{"formula": "NiAl(110) (clean surface)", "case": "butanethiol adsorbed, surface cell area 0.92 nm²", "xc": "rev-vdW-DF2//r2SCAN+rVV10", "remark": "not checked against measurements", "molecular adsorption energy (negative if bound) [eV]": -0.83}
{"formula": "bare Cu(111) slab", "case": "reaction MoO2(acac)2 → C10H13MoO6* + H* (by C-H scission; MoO2(acac)2 = bis(acetylacetonato)dioxomolybdenum), surface cell area 1.48 nm²", "xc": "optB88-vdW//r2SCAN+rVV10", "remark": "r2SCAN+rVV10 missed its lab check on barriers; from a constrained structure, not a true saddle", "activation barrier (from the adsorbed state) [eV]": 1.06, "transition-state energy (relative to the separated reactants) [eV]": -0.55}
{"formula": "native oxide of Co metal (wurtzite CoO(0001) model, 5.7 bridging OH groups per nm²)", "case": "reaction O-H* + HfCl4 → O-HfCl3* + HCl at a full inhibitor layer of (dimethylamino)trimethylsilane (bound by SiMe3(NMe2) + H* → SiC3H9* + C2H7N; 2.8 per nm²), less one molecule per cell,, surface cell area 1.40 nm²", "xc": "r2SCAN+rVV10", "remark": "not checked against measurements; from a constrained structure, not a true saddle; the products lie above the transition state", "transition-state energy (relative to the separated reactants) [eV]": -2.39, "shift of the transition-state energy by the inhibitor (inhibited less uninhibited surface, each at its best site) [eV]": 0.13}
{"formula": "Cu2O(100) with 5.6 bridging OH per nm² (a model of copper's native oxide)", "case": "reaction O-H* + hexyne → O-(hexyne·H)* (with one of the surface's O pulled off it and onto the C; hexyne = 3-hexyne), 1.43 nm² cell", "xc": "r2SCAN+rVV10", "Bader charge of the reacting O atom at the transition state [e]": -1.10, "Bader charge of the reacting C atom at the transition state [e]": -0.25}